With r²SCAN, we obtain for clinopyroxene ZnSiO₃ (No. 15) a G of 52 GPa and a modulus of elasticity in tension of 130 GPa.

Calculations on Ba₃GeO (No. 176) with HSEsol yield a static dielectric constant of 32.0.

With r2SCAN+rVV10, we obtain for Ba₆SrBi₃F₈ (No. 123) a ΔEf of -3.18 eV/atom.

With GGA-PBEsol, we obtain for ScWC2 (I41/amd) a compression modulus of 285 GPa.

With ensemble Monte Carlo (on r2SCAN's valleys corrected by HSE06), we obtain for LiInSeS (No. 160) (bands: hse06, direction: fastest, kelvin: 300, field: 100, length: 50) a peak electron drift velocity of 1.11 10⁷ cm/s, a field E at which electron vd reaches 90% of v_max of 190 kV/cm, an electric field at peak electron drift velocity of 270 kV/cm, an electron velocity roll-off from the peak field Ep to 2E_p of 24 %, an electron drift velocity at 100 kV/cm of 0.66 10⁷ cm/s and an average carrier energy for electrons under a 100 kV/cm applied field of 0.056 eV.

Calculations on HgNbHSe₂ (No. 187) with HSE yield a computed energy band gap of 0.90 eV.

Calculations on Ag₂Mg₂CdSe₄ (No. 166) with r2SCAN+rVV10 yield a computed energy band gap of 1.01 eV.

With r²SCAN, we obtain for a (1 0 2)-oriented Nd₄Zn₁₂PbSnGe₄ surface (No. 25) a γ_surf of 0.87 J/m².

Calculations on the (10-14) surface of La5NdAl6O18 (P321) with r²SCAN yield a γ_surf of 1.51 J/m².

Calculations on Pb₄MgSe₅ (No. 12) with r2SCAN+rVV10 yield a total magnetic moment per atom of 0.00 Bohr magnetons per atom.

Calculations on Hg₂SnSe₄ (No. 19) with r2SCAN+rVV10 yield a density of 6.95 g/cm3, an energy relative to competing phases of 46 meV atom⁻¹ and a cohesive energy of the solid of 2.54 eV/atom. Experiment gives Hg2SnSe4 (thiogallate (defect chalcopyrite), I-4) a density of 7.03 g/cm³ (directly measured density).

With r²SCAN, we obtain for a (1 0 1)-oriented Rb₃Ag surface (No. 11) a γ_surf of 0.09 J/m².

Calculations on Ra₂SrMoO₆ (No. 87) with r2SCAN+U yield a total magnetic moment per atom of 0.00 Bohr magnetons per atom.

Calculations on Hf₆Se₂S (No. 164) (NM calculation) with r²SCAN yield a cell volume per atom of 20.3 Å³/atom.

Calculations on Ta₂WCN₂ (No. 38) with r²SCAN yield a G of 197 GPa and a modulus of elasticity in tension of 492 GPa.

With r²SCAN, we obtain for GeOS (I212121) a G of 21 GPa and a modulus of elasticity in tension of 50 GPa.

With r²SCAN, we obtain for ReB2-type WB₂ a ΔEf of -0.37 eV/atom.

Calculations on a (2 2 1)-oriented Sr₆Sn₂NF surface (No. 225) with r²SCAN yield a γ_surf of 0.76 J/m².

Calculations on Y₂WO₆ (No. 19) with HSE yield a computed energy band gap of 4.98 eV.

Calculations on Y₃SbTe₂ (No. 71) with r2SCAN+rVV10, from the Fermi surface yield an average Drude plasma frequency of 4.70 eV.

With r²SCAN, we obtain for AlBS₃ (No. 12) a ΔEf of -0.82 eV/atom.

Calculations on a (1 0 0)-oriented Ba₂Pd surface (No. 136) with r²SCAN yield a work function of 2.05 eV.

With r2SCAN+U, quasi-harmonic to first order, we obtain for NiO2 (Fd-3m) an average linear thermal expansion coefficient at room temperature (r2SCAN+U) of 4.7 10⁻⁶/K, a r2SCAN+U mean CLTE, 300 K to 1000 K of 6.6 10⁻⁶/K, a Grüneisen γ (r²SCAN+U, 300 K) of 0.64 and a (∂p/∂T)_V (300 K, r2SCAN+U) of 1.70 MPa/K.

With r²SCAN, we obtain for Ba5In2Se6 (R-3m) a computed energy band gap of 1.28 eV.